Computed values

Calculations on a neutral Zr vacancy (15-fold site) in Zr3AlO [Cmcm] (30-atom cell) with DFT-LDA yield a density of states within about 0.4 eV of the Fermi level of 0.686 states/eV per atom. With mBEEF, we obtain for a (010) slab of Ru1 Ta1 (about 10 Å thick, with Co for the outermost Ru) a magnetic moment of 0.36 μB/atom. Calculations on a two-dimensional (2D) nanosheet of Br1 Cl1 Zr1 [P2_1/m] (1 layer) with DFT-LDA (remark: doubtful: it includes the strain energy of another functional's geometry) yield a formation energy of -1.79 eV/atom. With PET-OMat-S (machine-learned potential), we obtain for a neutral S vacancy in LaYSeS [R3m] (28-atom cell, from the pure elements) a formation energy of 4.58 eV.